DFT results

| Compound | Case | Functional | Remark | Zero-point correction to the solution energy at the most stable site (from Br2 gas) [eV] |
|---|---|---|---|---|
| an extra Br atom in amorphous MoN | mean over cells | r2SCAN | not checked against measurements; a site's energy may be too low, if the glass itself settled; a most stable site has a host atom moved to another place, and a lower one may have been missed; the glass itself settled at a site, which makes this unsure; a learned potential made the glass | 0.02 |